## GaN(10-10) surface with every topmost Ga capped by one NH2 and every topmost N by one H, F atom (no bond to the surface; accepting 3 H bonds from N) of reacted HF (split into F (with no bond to the surface) and H (on N)), coverage 1.01 × 10¹⁴ cm⁻²
r2SCAN ΔSCF on r2SCAN+rVV10 geometries results
remark: its lab check passed, but had no case like this; other products may be lower
core-level F 1s binding energy (from the vacuum level of the adsorbate-free surface, calibrated to one measured line): 686.79 eV

## amorphous HfO2 with a surface OH density of 6.7 nm⁻², F atom (bonded to C, and to Hf of the surface) of intact adsorbed CF2, coverage 0.84 × 10¹⁴ cm⁻²
r2SCAN ΔSCF on r2SCAN+rVV10 geometries results
remark: its lab check passed, but had no case like this; one small patch, and a learned potential made the glass; partly dissociated, with a bond stretched by over 18%; at best metastable, as a reacted form is lower; a bond of the surface opens
core-level F 1s binding energy (from the vacuum level of the adsorbate-free surface, calibrated to one measured line): 689.69 eV

## TiN(111)–orthorhombic Hf0.5Zr0.5O2–TiN(111) sandwich structure with its oxygen content raised by 5.6 atoms/nm², added F atom (bonded to 6 Ti at 2.19 to 2.45 Å; 1.0 Å into the electrode from the electrode's outer plane that the polarization points towards) at F on N's site (1.0 Å into the electrode from the electrode's outer plane that the polarization points towards) in a stack
r2SCAN ΔSCF results
remark: atoms' shifts narrowly missed their lab check; one small model of the interface; the oxide has a head-to-head domain wall
core-level F 1s binding energy (from the Fermi level, calibrated to one measured line): 687.20 eV

## bare hexagonal La2O3(0001), F atom (bonded to 3 La of the surface) of reacted F2 (split into 2 × F (on La)), coverage 0.83 per nm²
HSE06 ΔSCF on r2SCAN+rVV10 geometries results
remark: its lab check passed, but had no case like this; other products may be lower; a little less sure, as it converged slowly
core-level F 1s binding energy (from the vacuum level of the adsorbate-free surface, calibrated to one measured line): 688.03 eV

## bare α-Al2O3 (0001) substrate, F atom (in F4W; bonded to W, and to Al of the surface; one of 2 alike) of the adsorbed product of the step WF5* → WF4* + F* (earlier: WF6 dissociates at its bond to F), coverage 0.73 × 10¹⁴ cm⁻²
PBEsol ΔSCF on r2SCAN+rVV10 geometries results
remark: its lab check passed, but had no case like this; the product may have lower forms
core-level F 1s binding energy (from the vacuum level of the adsorbate-free surface, calibrated to one measured line): 691.67 eV

## amorphous InGaZnO4 with a surface OH density of 6.9 nm⁻², F atom (in F4Mo; bonded to Mo) of the adsorbed product of the step O-H* + O-MoF5* → (O)2MoF4* + HF (earlier: MoF6 binds at O-H and loses F as HF), coverage 0.86 × 10¹⁴ cm⁻²
PBEsol ΔSCF on r2SCAN+rVV10 geometries results
remark: its lab check passed, but had no case like this; one small patch, and a learned potential made the glass; the surface is metastable, as it has a lower form; the product may have lower forms
core-level F 1s binding energy (from the vacuum level of the adsorbate-free surface, calibrated to one measured line): 690.36 eV

## hydroxyl-terminated beta-Ga2O3 (010) surface carrying 5.8 OH/nm² at terminal sites and 5.8 OH/nm² at bridging sites, F atom (bonded to Mo, and to Ga of the surface; one of 3 alike) of intact adsorbed MoF6, coverage 0.73 × 10¹⁴ cm⁻²
PBEsol ΔSCF on r2SCAN+rVV10 geometries results
remark: its lab check passed, but had no case like this; at best metastable, as a reacted form is lower; a bond of the surface opens
core-level F 1s binding energy (from the vacuum level of the adsorbate-free surface, calibrated to one measured line): 690.40 eV

## bare (111) slab of bixbyite-phase Y2O3, F atom (bonded to 3 Y of the surface) of reacted MoF6 (split into F5Mo (on O and Y) and F (on Y)), coverage 0.52 × 10¹⁴ cm⁻²
HSE06 ΔSCF on r2SCAN+rVV10 geometries results
remark: its lab check passed, but had no case like this; other products may be lower
core-level F 1s binding energy (from the vacuum level of the adsorbate-free surface, calibrated to one measured line): 688.61 eV

## bare (001) surface of C54-TiSi2, F atom (bonded to Ti of the surface) of reacted TaF5 (split into F4Ta (on Si and Ti) and F (on Ti)), coverage 0.64 × 10¹⁴ cm⁻²
RPBE ΔSCF on r2SCAN+rVV10 geometries results
remark: its lab check passed, but had no case like this; the thin slab distorts; the surface is metastable, as it has a lower form; other products may be lower
core-level F 1s binding energy (from the Fermi level, calibrated to one measured line): 683.62 eV

## bare monoclinic ZrO2(-111), F atom (bonded to H, and to Zr of the surface; donating an H bond to O) of intact adsorbed HF, coverage 0.75 per nm²
HSE06 ΔSCF on r2SCAN+rVV10 geometries results
remark: its lab check passed, but had no case like this; at best metastable, as a reacted form is lower
core-level F 1s binding energy (from the vacuum level of the adsorbate-free surface, calibrated to one measured line): 690.97 eV

## β-Si3N4(0001) slab with 6.0 F and 6.0 NH per nm² on its surface, surface F atom (bonded to Si, and to Zr of the adsorbate; level with the adsorbate-free surface's top heavy atom) beside intact adsorbed ZrCl4, coverage 0.67 × 10¹⁴ cm⁻²
HSE06 ΔSCF on r2SCAN+rVV10 geometries results
remark: its lab check passed, but had no case like this
core-level F 1s binding energy (from the vacuum level of the adsorbate-free surface, calibrated to one measured line): 692.42 eV

## clean p(2×2)-reconstructed Si0.5Ge0.5(100) surface with asymmetric dimers, F atom (in F3S; bonded to S; F-S 1.75 Å; one of 2 alike) of reacted SF6 (split into F3S (on Ge), F (on Ge) and 2 × F (on Si)), coverage 0.82 × 10¹⁴ cm⁻²
HSE06 ΔSCF on r2SCAN+rVV10 geometries results
remark: its lab check passed, but had no case like this; one random arrangement of the alloy; other products may be lower
core-level F 1s binding energy (from the vacuum level of the adsorbate-free surface, calibrated to one measured line): 688.89 eV

## hydroxylated MgO(111), with 13.1 bridging OH per nm², F atom (bonded to W; one of 6 alike) of intact adsorbed WF6, coverage 1.09 per nm²
r2SCAN ΔSCF on r2SCAN+rVV10 geometries results
remark: its lab check passed, but had no case like this; at best metastable, as a reacted form is lower; a bond of the surface opens; less sure, as electrons probably drifted into a level that the hole pulls down
core-level F 1s binding energy (from the vacuum level of the adsorbate-free surface, calibrated to one measured line): 687.24 eV

## Mo(110) with half a monolayer of O adsorbed at three-fold hollows in a (2×1) pattern, F atom (bonded to C, and to Mo of the surface) of intact adsorbed CF2, coverage 0.89 × 10¹⁴ cm⁻²
PBEsol ΔSCF on r2SCAN+rVV10 geometries results
remark: its lab check passed, but had no case like this
core-level F 1s binding energy (from the Fermi level, calibrated to one measured line): 685.48 eV

## adsorbate-free Ta (110) facet, F atom (bonded to 3 Ta of the surface; one of 2 alike) of reacted NF3 (split into N (on Ta) and 3 × F (on Ta)), coverage 0.81 × 10¹⁴ cm⁻²
r2SCAN ΔSCF on r2SCAN+rVV10 geometries results
remark: its lab check passed, but had no case like this; other products may be lower
core-level F 1s binding energy (from the Fermi level, calibrated to one measured line): 685.69 eV

## Al2O3 on In0.5Ga0.5As(001) (As-term.), added F atom (bonded to 1 Al at 1.77 Å; 0.5 Å into the amorphous Al2O3 from the interface) at an As dangling bond (backed by one Al, one Ga and one In) with added F (charge -2; 0.1 Å into the In0.5Ga0.5As from the interface) in a stack
r2SCAN ΔSCF on HSE06 geometries results
remark: atoms' shifts narrowly missed their lab check; one small model of the interface; the alloy is an ordered stand-in; the passivant doesn't stay bonded at the defect; the defect has rebonded away from its first site
core-level F 1s binding energy (from the valence band maximum of In0.5Ga0.5As, calibrated to one measured line): 684.71 eV